When SrIrGa3 (I4mm) is calculated with SevenNet-l3i5 (machine-learned potential), the minimum optical phonon frequency ω_min at the Γ point (imaginary modes negative) is 46.60 1/cm.

We ran DFT-PBEsol on CaCu2SiSe2Te2 (C2) (remark: doubtful: it relaxed to a cell whose proportions differ from the given one's by over 8%) and found that its hole conductivity effective mass (directional harmonic mean) is 0.369 m₀, its Voigt–Reuss–Hill shear modulus is 16.22 GPa, its Young's modulus (Voigt–Reuss–Hill average) is 41.86 GPa, its Poisson's ratio (Voigt–Reuss–Hill average) is 0.290 and its longitudinal acoustic velocity (polycrystalline average) is 3.211 km/s.

When LiInAs (P-3m1) is calculated with DFT-r2SCAN (remark: doubtful: the gap is so narrow that the bands may be inverted), the hole conductivity effective mass (directional harmonic mean) is 0.086 m₀.

When ordered Mg0.25Zn0.5Cd0.25Te0.5Se0.5 (Pm) is calculated with PBEsol+D3(BJ), the E_f is -0.54 eV per atom.

We ran PET-OMat-S (machine-learned potential) on HfMnAu4 (C2/m) (+3% shear strain between [010] and [100]) and found that its strain energy is 3.091 meV per atom and its shear stress component is 1.872 GPa.

When BeCN2 (I-4m2) (at 5 GPa) is calculated with DFT-HSE06, the a-axis lattice constant is 2.919 Å, the lattice parameter c is 8.521 Å, the density is 2.243 g/cc, the mean nearest-neighbour distance is 1.342 Å, the shortest Be–X distance (X in the first shell) is 1.723 Å and the longest Be bond length in the first coordination shell is 1.723 Å.

When Al2TaNbS8 (Immm) is calculated with DFT-PBEsol, the density of states within about 0.4 eV of the Fermi energy is 0.189 states/eV per atom.

When CaZnGa3 (I-4m2) is calculated with DFT-r2SCAN, the density of states within about 0.2 eV of the Fermi energy is 0.193 states/eV per atom.

When Rb3Al2GaBi3H3 (R3) is calculated with DFT-HSE06, the minimum optical phonon frequency ω_min at the Γ point (imaginary modes negative) is 45.35 1/cm.

When PbSnSSe (P2/m) (-0.8% biaxial strain in the (010) plane) is calculated with DFT-r2SCAN, the minimum optical phonon frequency ω_min at the Γ point (imaginary modes negative) is -83.68 1/cm.

We ran DFT (LDA) on NiS (nickel(II) sulfide) (Fm-3m) and found that its density of states within about 0.4 eV of the Fermi energy is 0.659 states/eV per atom and its maximum zone-centre phonon frequency ω_max of the modelled cell is 314.6 1/cm.

We ran PET-OMat-S (machine-learned potential) on BaHfAs2 (R-3m) and found that its minimum optical phonon frequency ω_min at the Γ point (imaginary modes negative) is 77.23 1/cm.